DFT results

Task: estimate the revPBE+D3(BJ) result for rutile GeO₂ (100) (thickness t = 11.1 Å).
Answer: ionization potential 8.26 eV

Q: What does GGA-PBE give for trigonal MgO₂Zn (11-20) (P3m1) (thickness t = 9.9 Å)?
A: The ionization potential is 5.72 eV.

Task: estimate the optB88-vdW result for orthorhombic HfO₂ (010) (P2₁2₁2) (thickness t = 10.3 Å).
Answer: ionization potential 4.22 eV

Q: What does DFT-LDA give for the (010) surface of HfSiO4 (Cmmm) (9.7 Å film)?
A: The ionization potential is 7.07 eV.

Task: estimate the PBE+D3(BJ) result for orthorhombic Al₂As₃Ga (100) (Imm2) (thickness t = 6.1 Å).
Answer: ionization potential 5.24 eV

Q: What does r²SCAN give for trigonal HgSeTeZn (11-20) (P3m1) (thickness t = 8.6 Å)?
A: The ionization potential is 5.68 eV.

Q: What does HSE06@PBE give for the (10-10) surface of wurtzite BP (P63mc) (8.3 Å film)?
A: The ionization potential is 5.55 eV.

Task: estimate the GGA-PBE result for a film, in (11-20) orientation, of BInP₂ (≈7-Å-thick layer, indices in the ordered crystal's lattice basis).
Answer: ionization potential 4.84 eV

Task: estimate the r2SCAN+D3(BJ) result for an atomically thin sheet of monoclinic Hf₂S₄Se₂Zr (C2/m) (2L).
Answer: ionization potential 6.29 eV

Task: estimate the HSE06@PBE result for tetragonal GeO₄Si (100) (P-42₁m) (thickness t = 6.5 Å).
Answer: ionization potential 9.84 eV

Q: What does PBE+D3(BJ) give for a sheet of ZnCl2 (P42/nmc) (2 layers)?
A: The ionization potential is 7.68 eV.

Task: estimate the GGA-PBEsol result for the (10-10) surface of ZrHfC2 (R-3m) (3.8 Å film).
Answer: ionization potential 3.63 eV

Task: estimate the GGA-PBE result for rhombohedral Al₂O₃ (11-20) (R3m) (thickness t = 6.0 Å).
Answer: ionization potential 6.56 eV

Task: estimate the r2SCAN+D4 result for an atomically thin sheet of rhombohedral BiSbSeTe₂ (R3m) (1 layer thick) (remark: doubtful).
Answer: ionization potential 5.23 eV

Task: estimate the PBEsol+D3 result for an atomically thin sheet of monoclinic I₄PbSn (P2/m) (1 layer thick).
Answer: ionization potential 5.97 eV

Q: What does r²SCAN give for a film, in (110) orientation, of CdO (thickness t ≈ 9 Å)?
A: The ionization potential is 5.89 eV.

Task: estimate the AM05 result for 2H-AlP (10-10) (thickness t = 16.7 Å).
Answer: ionization potential 5.45 eV

Task: estimate the r²SCAN result for an atomically thin sheet of Hf₄S₁₂TiZr.
Answer: ionization potential 6.54 eV

Task: estimate the GGA-PBE result for rhombohedral OSSr₂ (11-20) (R-3m) (thickness t = 3.9 Å).
Answer: ionization potential 3.90 eV

Task: estimate the HSE06@PBE result for an atomically thin sheet of rhombohedral BiSbSe₂Te (R3m) (1 layer thick).
Answer: ionization potential 5.83 eV

Task: estimate the HSE06@PBE result for monoclinic Al₂As₂GaP (010) (Cm) (thickness t = 4.0 Å).
Answer: ionization potential 6.08 eV

Q: What does PBE+D3 give for an atomically thin sheet of monoclinic BiSb₃Se₂Te₄ (Pm) (2L) (remark: doubtful)?
A: The ionization potential is 3.58 eV.

Task: estimate the rVV10 result for an atomically thin sheet of CdI2-type I₂Mg (P-3m1) (1 layer thick).
Answer: ionization potential 6.49 eV

Task: estimate the HSE06@PBE result for the (100) surface of Ga2AlAs3 (Imm2) (4.0 Å film).
Answer: ionization potential 5.80 eV